r²SCAN gives Ta2C (P63/mmc) a density of 14.64 g/cc, a formation energy ΔE_cp relative to the most competing phases of 432 meV/atom, an atomization energy per atom of 8.11 eV/atom and a DOS(E_F) of 0.26 per eV per atom. In experiments on Ta2C (P-3m1), the density is 15 g/cm³. In experiments on Ta2C (hexagonal), the cohesive energy is 8.58 eV per atom (atomization energy from thermochemical data at 298 K).

GGA-PBEsol predicts that Nb4Ge3 (No. 220) has a density of 8.35 g/cc, a formation energy ΔE_cp relative to the most competing phases of 103 meV/atom and a DOS(E_F) of 0.86 per eV per atom.

r²SCAN+rVV10 gives NaBi15O8F32 (No. 1) a density of 8.46 g/cc, a formation energy ΔE_cp relative to the most competing phases of 54 meV/atom and an atomization energy per atom of 3.97 eV/atom.

r²SCAN predicts that tantalum orthoborate (No. 141) has a density of 8.00 g/cc, a formation energy ΔE_cp relative to the most competing phases of -68 meV/atom and an atomization energy per atom of 7.18 eV/atom. In the lab, TaBO4 (I41/amd) shows a density of 7.86 g/cm³ (behierite).

r²SCAN predicts that Au7Zn (No. 139) has a density of 17.52 g/cc, a formation energy ΔE_cp relative to the most competing phases of 8 meV/atom, an atomization energy per atom of 3.25 eV/atom and a DOS(E_F) of 0.27 per eV per atom.

r²SCAN gives ZnBeO2 (I-42d) a density of 4.91 g/cc, a formation energy ΔE_cp relative to the most competing phases of 43 meV/atom and an atomization energy per atom of 4.98 eV/atom.

HSE gives Ag5Pd2In5(SO4)12 (No. 10) a density of 4.15 g/cc.

r²SCAN gives Sc3Ti4WN8 (R-3m) a density of 6.39 g/cc, an atomization energy per atom of 6.62 eV/atom and a DOS(E_F) of 0.385 per eV per atom.

r²SCAN+rVV10 gives MgHg4Te5 (No. 119) a density of 7.06 g/cc, a formation energy ΔE_cp relative to the most competing phases of 7 meV/atom and an atomization energy per atom of 2.06 eV/atom.

vdW-DF3-opt2 gives CsCu2Sb (No. 90) a density of 5.61 g/cc, a formation energy ΔE_cp relative to the most competing phases of 61 meV/atom and a DOS(E_F) of 0.04 per eV per atom.

r²SCAN gives YNb4S8 (P63/mmc) a density of 4.43 g/cc, a formation energy ΔE_cp relative to the most competing phases of -14 meV/atom, an atomization energy per atom of 5.67 eV/atom and a DOS(E_F) of 0.31 per eV per atom.

r²SCAN predicts that hexagonal strontium manganese trioxide (No. 194) has a density of 5.46 g/cc, a formation energy ΔE_cp relative to the most competing phases of -33 meV/atom and an atomization energy per atom of 5.33 eV/atom.

r²SCAN predicts that tantalum heminitride (No. 164) (spin-restricted) has a density of 15.60 g/cc, an atomization energy per atom of 7.77 eV/atom and a DOS(E_F) of 0.376 per eV per atom. In the lab, Ta2N (P63/mmc) shows a cohesive energy of 7.98 eV per atom (atomization enthalpy at 298 K, thermochemical cycle). In the lab, Ta2N (hexagonal) shows a density of 15.81 g/cm³.

r²SCAN gives BiInSn6Te8 (R3m) a density of 6.44 g/cc, a formation energy ΔE_cp relative to the most competing phases of 18 meV/atom and an atomization energy per atom of 2.92 eV/atom.

GGA-PBEsol gives Mg3MnBe2Al3 (No. 189) a density of 2.63 g/cc, a formation energy ΔE_cp relative to the most competing phases of 292 meV/atom and a DOS(E_F) of 0.46 per eV per atom.

r²SCAN+rVV10 gives GaAl3Sb3As (No. 31) a density of 4.49 g/cc, a formation energy ΔE_cp relative to the most competing phases of 31 meV/atom and an atomization energy per atom of 3.51 eV/atom.